{"compound": "Zr3Ir", "space_group": "I-42m, No. 121", "method": "DFT (r2SCAN)", "electron group velocity at the Fermi surface [10⁵ m/s]": 1.83}
{"compound": "YScIr", "space_group": "Pnma, No. 62", "method": "DFT (r2SCAN)", "electron group velocity at the Fermi surface [10⁵ m/s]": 2.16}
{"compound": "α-TiCu4", "method": "DFT (r2SCAN)", "electron group velocity at the Fermi surface [10⁵ m/s]": 3.40}
{"compound": "ThPtCd", "space_group": "P-62m, No. 189", "method": "DFT (r2SCAN)", "electron group velocity at the Fermi surface [10⁵ m/s]": 4.48}